CH3CH(CH3)CH3* → CH3C(CH3)CH3* + H* on Ru(10-11) by RPBE//rev-vdW-DF2 (remark: the reactant is unbound in this method, so this means little) => ETS − EIS, with the adsorbed reactant as initial state 1.02 eV
scission of surface-bound CHOH into surface-bound CH and OH on Mo(111) by optB88-vdW//rev-vdW-DF2 (remark: the same calculation in rev-vdW-DF2 missed its lab check) => ETS − EIS, with the adsorbed reactant as initial state 0.20 eV